Task: estimate the PBEsol on HSE06 geometries result for the Na_Hf defect in monoclinic HfO2 (charge -2, spin 1/2, about C1 symmetry, nucleus: Hf with 7 O at 2.04 to 2.26 Å, 4.01 Å from the atom with the most spin) (remark: this charge is never the stable one; the isotropic part lacks core polarization).
Answer: ¹⁷⁷Hf Fermi contact hyperfine interaction 7.09 MHz and dipolar ¹⁷⁷Hf hyperfine coupling constant T (A∥ = a_iso + 2T) 3.99 MHz